Calculated properties

monoclinic PdAu3 (space group C2/m, no. 12), +0.8% equibiaxial strain in (100) by PBE → longest distance from Pd to its first shell of neighbours 2.989 Å, strain normal to the (100) plane -0.942 %
orthorhombic SrPdGa3 (space group Cmcm, no. 63), +3% axial strain in the [100] direction by r2SCAN → longest distance from Pd to its first shell of neighbours 2.578 Å, mean transverse strain -0.855 %
orthorhombic Co3Pd (space group Imm2, no. 44) by PBEsol → longest distance from Pd to its first shell of neighbours 2.568 Å
Co6Pd (space group C2/m), -1% biaxial strain in the (100) plane by PBEsol → longest distance from Pd to its first shell of neighbours 2.539 Å, strain normal to the (100) plane 1.088 %
monoclinic Pd2AuAg (space group C2/m, no. 12), under an applied pressure of 10 GPa by PBE → longest distance from Pd to its first shell of neighbours 2.807 Å, change in volume -5.835 %
orthorhombic PdCuAuSn (space group Pmm2, no. 25), -3.6% equibiaxial strain in (100) by r2SCAN → longest distance from Pd to its first shell of neighbours 2.909 Å, strain normal to the (100) plane 4.573 %
CoPtPdZn (space group Pmm2), +1% biaxial strain in the (100) plane by PBE → longest distance from Pd to its first shell of neighbours 2.879 Å, strain normal to the (100) plane -0.725 %
monoclinic PdPtCo2O4 (space group P2/m, no. 10), +2.25% equibiaxial strain in (010) by PBE → longest distance from Pd to its first shell of neighbours 2.066 Å, strain normal to the (010) plane -1.683 %
orthorhombic Ru3PtPdNi (space group Pmm2, no. 25), +2% equibiaxial strain in (001) by PBE → longest distance from Pd to its first shell of neighbours 2.764 Å, strain normal to the (001) plane -1.697 %
monoclinic PdPt3SiGe3 (space group Pm, no. 6), +0.8% equibiaxial strain in (010) by PBEsol → longest distance from Pd to its first shell of neighbours 3.025 Å, strain normal to the (010) plane -0.971 %
monoclinic Fe2CoPd2Ni3 (space group C2/m, no. 12), +0.8% equibiaxial strain in (010) by PBEsol → longest distance from Pd to its first shell of neighbours 2.576 Å
monoclinic PdNi3Si4 (space group Pm, no. 6), +2.4% axial strain in the [001] direction by PBEsol → longest distance from Pd to its first shell of neighbours 2.775 Å, mean transverse strain -0.775 %
HfZrPdPtSi2 (space group Pmc21), +1.6% biaxial strain in the (010) plane by PBEsol → longest distance from Pd to its first shell of neighbours 3.095 Å, strain normal to the (010) plane -1.089 %
monoclinic ZrPdS4 (space group P2/m, no. 10), +2.4% equibiaxial strain in (100) by rVV10 → longest distance from Pd to its first shell of neighbours 2.499 Å, strain normal to the (100) plane -2.659 %
orthorhombic PdPb4 (space group Ccce, no. 68), -0.5% axial strain in the [010] direction by PBEsol → longest distance from Pd to its first shell of neighbours 2.901 Å, mean transverse strain 0.204 %
PdBrCl (space group Cc), +1% uniaxial strain along [100] by rev-vdW-DF2 → longest distance from Pd to its first shell of neighbours 2.442 Å, mean transverse strain -0.204 %